When In$_{2}$AsP under +1.8% strain is calculated with VASP (mBJ), the log₁₀ C$_{eeh}$ (direct) is -29.85 cm⁶/s, the log10 of the direct hole Auger coefficient C$_{p}$ is -28.50 cm⁶/s and the energy offset of the lowest satellite valley (X or L) is 0.874 eV.

We ran r2SCAN on an O self-interstitial ($\mathrm{O_{i}}$) in GdYAc$_{2}$O$_{6}$ (space group P2$_{1}$/c) and found that its O–host binding energy for a single guest atom is -0.38 eV, its ΔV$_{rel}$(O_i) is 9.3 Å^3 and its change in total magnetic moment of the cell on adding one O atom is 0.00 μ_B.